First-principles data

In_Pt (next to 6 Te) in mitrofanovite Pt3Te4 (1 of 12 replaced) was studied in DFT-HSE06, where its density of states within about 0.4 eV of the Fermi level equals 0.319 states/eV per atom. Within DFT-PBEsol, Pb_Sn in SnLa2Ge2 [P4/mbm] (1 of 6 replaced) is found to have a density of states within about 0.4 eV of the Fermi level of 0.454 states/eV per atom. Within DFT-r2SCAN, PtNi4Co2Mn [Fmm2] is found to have a density of states within about 0.4 eV of the Fermi level of 0.757 states/eV per atom, a spin polarisation near the Fermi level of -59.37 %, a largest spin moment on one atom of 3.692 μB and an energy of mixing from MnCo2Ni5 and MnCo2Pt5 in the Fmm2 structure of -13.78 meV/atom. HfYSb [P4/nmm] was studied in revTPSS, where its density of states within about 0.4 eV of the Fermi level equals 0.772 states/eV per atom. Neutral La_Sr in AgLa2Sr [P4mm] (supercell size: 32 atoms) was studied in DFT-HSE06, where its density of states within about 0.4 eV of the Fermi level equals 0.988 states/eV per atom. Within rMS-RPBEl, a neutral Au-on-La antisite in La2Au6Al [P-3m1] (27-atom cell) is found to have a density of states within about 0.4 eV of the Fermi level of 0.375 states/eV per atom. Cu substituting for Ni (site 1 of 3) in Fe3CoPtNi3 [Fmmm] (16.7% Cu) was studied in DFT-PBEsol, where its density of states within about 0.4 eV of the Fermi level equals 0.923 states/eV per atom, its spin polarisation near the Fermi level equals -40.71 % and its largest spin moment on one atom equals 2.775 μB. YLaP2 [P4/mmm] was studied in DFT-r2SCAN, where its density of states within about 0.4 eV of the Fermi level equals 0.091 states/eV per atom. Neutral V_Ir in Al9Cu2Ir [P4/mmm] (supercell size: 48 atoms) was studied in DFT-HSE06, where its density of states within about 0.4 eV of the Fermi level equals 0.283 states/eV per atom. Ni3Pt3Hf2 [P63/mmc] was studied in AM05, where its density of states within about 0.4 eV of the Fermi level equals 0.216 states/eV per atom. Neutral V_N in GaPdLaN [P4/nmm] (supercell size: 32 atoms) was studied in SCAN+rVV10, where its density of states within about 0.4 eV of the Fermi level equals 0.366 states/eV per atom. Neutral Au_Sn (site 3 of 3) in Sn6CuAu3Ni2 [P-3m1] (supercell size: 36 atoms) was studied in SOGGA, where its density of states within about 0.4 eV of the Fermi level equals 0.408 states/eV per atom. A neutral O interstitial in Mo6MnTe6 [C2/m] (26-atom cell) was studied in DFT-HSE06 (remark: not the ground state), where its density of states within about 0.4 eV of the Fermi level equals 0.095 states/eV per atom, its spin polarisation near the Fermi level equals -17.98 %, its net spin moment of the cell equals 9.947 μB and its largest spin moment on one atom equals 4.535 μB. AuPt3 [R-3m] was studied in EV93, where its density of states within about 0.4 eV of the Fermi level equals 1.165 states/eV per atom. Within MGGAC, O substituting for N (site 2 of 2) in BaCaN4 [C2] (1 in 16) is found to have a density of states within about 0.4 eV of the Fermi level of 0.473 states/eV per atom. Bi4Sr10O3 [I4/mmm] was studied in r2SCAN+D3(BJ)+SOC, where its density of states within about 0.4 eV of the Fermi level equals 0.425 states/eV per atom. Neutral V_Rh (site 3 of 3) in Rh4MnLa2Ge3 [P-4m2] (supercell size: 30 atoms) was studied in DFT-PBEsol (remark: not the ground state), where its density of states within about 0.4 eV of the Fermi level equals 0.627 states/eV per atom, its spin polarisation near the Fermi level equals -11.43 %, its net spin moment of the cell equals 10.94 μB and its largest spin moment on one atom equals 3.537 μB. Within DFT-HSE06, neutral V_Ga in GaIn2Te2Se [I4mm] (supercell size: 30 atoms) is found to have a density of states within about 0.4 eV of the Fermi level of 0.345 states/eV per atom. Al5AuIrLa [Imm2] was studied in vdW-DF-cx, where its density of states within about 0.4 eV of the Fermi level equals 0.334 states/eV per atom. A neutral La interstitial in LaN2 [I4/mmm] (24-atom cell) was studied in MS0, where its density of states within about 0.4 eV of the Fermi level equals 0.442 states/eV per atom. Sn substituting for Al in Fe4AlSi3 [P4/mmm] (1 in 4) was studied in optB88-vdW, where its density of states within about 0.4 eV of the Fermi level equals 0.335 states/eV per atom. Within DFT-r2SCAN, W_Nb (site 1 of 4) in Nb4Ta2As3P3 [Cm] (1 of 12 replaced) is found to have a density of states within about 0.4 eV of the Fermi level of 0.248 states/eV per atom. Neutral V_O in La4Ba2Sb3O2 [I4/mmm] (supercell size: 33 atoms) was studied in DFT-r2SCAN, where its density of states within about 0.4 eV of the Fermi level equals 0.501 states/eV per atom. Neutral V_Pd (site 4 of 4) in Ga2Pd9Ta [P4/mmm] (supercell size: 48 atoms) was studied in rev-vdW-DF2 (remark: doubtful: the cells may differ in a second way, such as a distortion that only some of them made, so their differences needn't come from the stated change), where its density of states within about 0.4 eV of the Fermi level equals 0.425 states/eV per atom. Within r2SCAN+rVV10, Ni3Co3La3As5P [P1] (middle pair) is found to have a density of states within about 0.4 eV of the Fermi level of 0.556 states/eV per atom. Ni_Pt (site 2 of 2) in Pt4Rh5Fe [P4/mmm] (x_Ni = 25%) was studied in DFT (LDA) (remark: not the ground state), where its density of states within about 0.4 eV of the Fermi level equals 1.482 states/eV per atom, its spin polarisation near the Fermi level equals 3.99 %, its net spin moment of the cell equals 2.171 μB and its largest spin moment on one atom equals 2.252 μB. Ca_La in Bi5TiLa3 [P63/mcm] (1 of 12 replaced) was studied in DFT (LDA), where its density of states within about 0.4 eV of the Fermi level equals 0.398 states/eV per atom. Co4Se3S5 [R3] was studied in DFT-PBEsol, where its density of states within about 0.4 eV of the Fermi level equals 0.727 states/eV per atom and its energy of mixing from CoS2 and CoSe2 in the Pa-3 structure equals 19.16 meV/atom. Al2CoFe [P4/mmm] (ε_biaxial = +2.25%, strain plane (001)) was studied in TM, where its density of states within about 0.4 eV of the Fermi level equals 0.738 states/eV per atom, its spin polarisation near the Fermi level equals -46.47 % and its largest spin moment on one atom equals 0.549 μB. La6Al2O [Fm-3m] was studied in DFT-PBEsol, where its density of states within about 0.4 eV of the Fermi level equals 1.083 states/eV per atom. Within DFT-r2SCAN, Pb_Ag in AgPd5Si [P4/mmm] (1 of 4 replaced) is found to have a density of states within about 0.4 eV of the Fermi level of 0.423 states/eV per atom. Neutral Sn_Zn (next to 2 Sn and 2 Zn) in Sn3Zn5Sr2 [P4mm] (supercell size: 30 atoms) was studied in DFT-HSE06, where its density of states within about 0.4 eV of the Fermi level equals 0.206 states/eV per atom.